First-principles data

compound; space group; theory; result; expt.
CoSr₂O₂Cl₂; I4/mmm; r2SCAN meta-GGA; "maximum local magnetic moment 2.40 μ_B; spontaneous magnetization 0.00 T; energy gain of the FM state over the most stable alternative spin configuration -115 meV per magnetic atom"; -
ZrMoSb; Pnma; r2SCAN meta-GGA; E_f -0.36 eV per atom; -
LuNaO₂; I4₁/amd; HSE06 hybrid DFT; mean atomic volume 12.9 Å^3/atom; -
LaOsBN; P4/nmm; DFT (PBE); computed band gap E_g 0.00 eV; -
YAsTe; Pnma; DFT (PBE); magnetic moment 0.00 μB/atom; -
Mo₃Fe₂N₆; Cm; r2SCAN meta-GGA; E_f -0.25 eV per atom; -
CdSrPF; P4/nmm; r2SCAN meta-GGA; electronic part of the relative permittivity at the r²SCAN level 6.51; -
MgB4; Pnma; r2SCAN+rVV10; "ρ 2.53 g/cm^3; energy relative to competing phases -3 meV atom⁻¹; cohesive energy (E_coh) 5.58 eV per atom"; density 2.495 g/cm³ (pycnometry)
potassium tetrafluoropalladate(II) (K₂PdF₄); P4/mmm; r2SCAN+rVV10; "ρ 3.51 g/cm^3; energy relative to competing phases -22 meV atom⁻¹; cohesive energy (E_coh) 3.81 eV per atom"; -
sodium borohydride (NaBH₄); R3̄m; DFT (PBE); magnetic moment 0.00 μB/atom; -
CdCl2-type nickel chloride; -; r2SCAN+rVV10; "ρ 3.66 g/cm^3; energy relative to competing phases -369 meV atom⁻¹; cohesive energy (E_coh) 3.64 eV per atom"; density 3.55 g/cm³ (hexagonal, 298 K), cohesive energy 3.37 eV per atom (heats of formation)
YCdSbTe; P3m1; HSE06 hybrid DFT; "computed min. direct gap 1.81 eV; ρ 5.75 g/cm^3"; -